We ran r2SCAN+rVV10 on the reaction C8H11O3Si* + H2O → C8H12O3Si + OH* at a full inhibitor layer of trimethoxy(phenyl)silane (bound by SiPh(OMe)3 + H* → SiC8H11O2* + CH4O; 2.5 per nm²) on non-crystalline HfO₂ with 6.7 surface OH groups per square nanometer (in-plane cell area 1.19 nm²) (remark: this method missed its lab check on layers' densities and losses; one patch of a glass that a learned potential made) and found that its adsorbed-product state energy with respect to the isolated reactants is 0.26 eV, its energy of the separated products relative to the separated reactants is 1.08 eV and its energy of desorption of the volatile product is 0.82 eV.
We ran optB88-vdW//r2SCAN+rVV10 on the reaction [C6H13S]* + Mo(CO)6 → [C6H13S]Mo(CO)5* + CO at a full inhibitor layer of hexanethiol (bound by HexSH → C6H13S* + ½ H2; 5.6 per nm²), less one molecule per cell, on pristine (100) surface of TiN (in-plane cell area 1.78 nm²) (remark: not checked against measurements; other bonds change too) and found that its adsorbed-product state energy with respect to the isolated reactants is 1.97 eV and its energy of the separated products relative to the separated reactants is 1.60 eV.
When the reaction Co(CO)3(NO) → Co(CO)2(NO)* + CO at a full inhibitor layer of (dimethylamino)trimethylsilane (bound by SiMe3(NMe2) + H* → SiC3H9* + C2H7N; 2.8 per nm²), less one molecule per cell, on non-crystalline SiO₂ with 4.1 surface OH groups per square nanometer (in-plane cell area 1.45 nm²) is calculated with HSE06-D3(BJ)//r2SCAN+rVV10 (remark: not checked against measurements; its electronic state is in doubt; one patch of a glass that a learned potential made; the slab has a lower form), the adsorbed-product state energy with respect to the isolated reactants is 0.68 eV and the energy of the separated products relative to the separated reactants is 0.82 eV.
We ran rev-vdW-DF2//r2SCAN+rVV10 on the reaction Ru(tmm)(CO)3 → Ru(tmm)(CO)2* + CO* (Ru(tmm)(CO)3 = tricarbonyl(trimethylenemethane)ruthenium) at a full inhibitor layer of p-toluidine (bound by toluidine → C7H8N* + ½ H2; 1.9 per nm²) on bare Ru(0001) (1.57 nm² cell) (remark: not checked against measurements; the inhibitors move aside, over an unknown barrier) and found that its adsorbed-product state energy with respect to the isolated reactants is -1.17 eV.
When the reaction [C6H6N]* + SiH2(NEt2)2 → NEt2* + [C6H6N]SiH2(NEt2) (SiH2(NEt2)2 = bis(diethylamino)silane) at a full inhibitor layer of aniline (bound by aniline → C6H6N* + ½ H2; 5.4 per nm²) on bare Cu(111) surface (in-plane cell area 1.48 nm²) is calculated with rev-vdW-DF2//r2SCAN+rVV10 (remark: not checked against measurements; a surface atom is drawn up, over an unknown barrier), the adsorbed-product state energy with respect to the isolated reactants is 1.69 eV.
We ran rev-vdW-DF2//r2SCAN+rVV10 on the reaction SiH2(NEt2)2 → SiH(NEt2)2* + H* (SiH2(NEt2)2 = bis(diethylamino)silane) at a full inhibitor layer of aniline (bound by aniline → C6H6N* + ½ H2; 2.7 per nm²) on bare W(110) surface (in-plane cell area 1.48 nm²) (remark: not checked against measurements) and found that its adsorbed-product state energy with respect to the isolated reactants is -0.47 eV.